First-principles data

| compound | case | theory | remark | Bader charge on Si [e] | total ligand charge from Bader analysis [e] | outward atomic displacement of Si [Å] | minimum Si-surface bond length [Å] | number of remaining Si–surface bonds |
|---|---|---|---|---|---|---|---|---|
| amorphous SiO2 with 1.4 free OH per nm² | top Si atom (originally bonded to 4 O) carrying 1 tfac (the surface has 1 H on its O atoms; tfac = trifluoroacetylacetonate), surface unit cell of 1.45 nm² | r2SCAN+rVV10 | one patch of a glass that a learned potential made; the site is in a strained three-membered ring; the surface is metastable, as it has a lower form | 3.35 | -0.83 | -0.31 | 1.60 | 2 |